| Crystal | System | Method | Remark | Fermi contact hyperfine constant of ⁷⁵As [MHz] | ⁷⁵As anisotropic hyperfine constant b (A∥ = a + 2b) [MHz] |
|---|---|---|---|---|---|
| GaAs | substitutional P impurity at the Ga site, charge +1, spin 1/2, about C3v symmetry, nucleus: As with 1 P at 2.46 Å and 3 Ga at 2.48 to 2.49 Å, with the most spin, mean of 3 alike | r2SCAN on HSE06 geometries | the isotropic part lacks core polarization; in a test radical the isotropic part was over 25% off the all-electron value | 244 | 50.6 |